Simulation summary

## wurtzite AlN with Mg and Hf substituting for 25% and 25% of all cations, respectively, and occupying entire [0001] cation columns, stress-free, Al24Mg12Hf12N48 cell
HSE06 hybrid DFT results
c-axis longitudinal acoustic velocity with piezoelectric stiffening: 6.89 km s⁻¹